{"formula": "(100)-oriented tetragonal Cu3SbTe4 surface", "sg": "I-42m, #121", "case": "9.0 Å slab", "xc": "LDA", "calculated energy band gap [eV]": 0.00}
{"formula": "(11-20)-oriented trigonal BaInTeO6 surface", "sg": "P312, #149", "case": "8.2 Å slab", "xc": "MS0", "calculated energy band gap [eV]": 0.00}